Computed values

TaNdO4 in Cmc21
functional: r2SCANh, of the electrons alone, at long wavelengths
birefringence magnitude: 0.051
index of refraction (n): 2.098

WHfO5 in P-1
functional: r2SCANh, of the electrons alone, at long wavelengths
birefringence magnitude: 0.170
index of refraction (n): 2.164

Hf4Cr3Ag2Si3O24 in Pnc2
functional: r2SCAN, of the electrons alone, at long wavelengths
birefringence magnitude: 0.121
index of refraction (n): 1.892

FeBeF4 in Cmcm
functional: HSE06, on the structure from r2SCAN+rVV10, of the electrons alone, at long wavelengths
birefringence magnitude: 0.017
index of refraction (n): 1.443

PbTi3O7 in P21/m
functional: HSE06, of the electrons alone, at long wavelengths
birefringence magnitude: 0.075
index of refraction (n): 2.313

HfP2O6 in Pa-3
functional: r2SCAN, of the electrons alone, at long wavelengths
birefringence magnitude: 0.000
index of refraction (n): 1.723

Pb2HfO4 in Pbam
functional: B3LYP, of the electrons alone, at long wavelengths
birefringence magnitude: 0.277
index of refraction (n): 2.139

Na2Si2O5 in P21
functional: r2SCAN, of the electrons alone, at long wavelengths
birefringence magnitude: 0.010
index of refraction (n): 1.498
observed: Na2Si2O5 (amorphous): refractive index 1.507 (at 589 nm)

Sn2LiKTe3 in P63/mmc
functional: r2SCANh, of the electrons alone, at long wavelengths
birefringence magnitude: 0.726
index of refraction (n): 3.097

NaZnAlS3 in Pmn21
functional: r2SCAN, of the electrons alone, at long wavelengths
birefringence magnitude: 0.056
index of refraction (n): 2.073

Bi2Y2O7 in P21
functional: r2SCAN, of the electrons alone, at long wavelengths
birefringence magnitude: 0.080
index of refraction (n): 2.257

ordered Sr2Ge0.5Si0.5B2O7 in P1
functional: r2SCAN, of the electrons alone, at long wavelengths
birefringence magnitude: 0.055
index of refraction (n): 1.709

ZrO4Se in P21/m
functional: r2SCAN, of the electrons alone, at long wavelengths
birefringence magnitude: 0.168
index of refraction (n): 1.990

GaHg2SCl2 in C2/m
functional: HSEsol, of the electrons alone, at long wavelengths
birefringence magnitude: 0.820
index of refraction (n): 2.114

K2W2O7 in P21/c
functional: r2SCANh, of the electrons alone, at long wavelengths
birefringence magnitude: 0.232
index of refraction (n): 1.904

InSi2P in Pmn21
functional: r2SCAN, of the electrons alone, at long wavelengths
birefringence magnitude: 0.171
index of refraction (n): 3.335